We ran r²SCAN on HSE06 geometries on the (Al_{Hf} + Cu_{i}) complex in baddeleyite-type HfO2 (charge +1, spin 1/2, about C1 symmetry, nucleus: Cu with 5 O at 1.90 to 2.30 Å, 1 Al at 2.49 Å and 1 Hf at 2.69 Å, part of the defect and with the most spin) (remark: transition-metal guests' couplings missed their lab check; much of the isotropic part may be the PAW potential's error; the orbital term is left out, and may be large) and found that its A_iso(⁶³Cu) is -310 MHz. When Cu on Hf's site in HfSiO4 (space group I41/amd) (charge 0, spin 3/2, about Cs symmetry, nucleus: Cu with 6 O at 1.98 to 2.18 Å, part of the defect and with the most spin) is calculated with r²SCAN on HSE06 geometries (remark: transition-metal guests' couplings missed their lab check; a lower, rearranged state exists; the ground state is unsure; much of the isotropic part may be the PAW potential's error; the orbital term is left out, and may be large), the A_iso(⁶³Cu) is -150 MHz.